Calculated properties

compound  case  method  remark  overall free-energy barrier ΔG‡ (80 °C, largest climb from the reactants or any earlier minimum) [kJ/mol]  decadic logarithm of the Eyring–Polanyi rate per bond in s⁻¹ at 80 °C with the pre-formed etchant complex at 1 mol dm⁻³
Si–O bond scission by aqueous HF in the presence of H₃O⁺ for the SiH₃–OSiH₃ cluster model of hydrogen silsesquioxane (HSQ)  3 further explicit waters, etchant at 1 mol/L, its parts already together, associative path  ωB97M-V/SMD//B3LYP-D4  this method missed its lab check; the change with temperature is unreliable  64.6  3.3